compound	space group	theory	real relative permittivity (n² − k²) at 633 nm	imaginary part of the dielectric function at 633 nm
V5Cr4Rh	P4/mmm	r2SCAN	12	27
Ru2AlGe	P4/mmm	r2SCAN	6.3	6.2
Ba2Cu3InGe4	P-4m2	r2SCAN	3.5	14
Pt2Ge5	C2/c	r2SCAN	6.5	33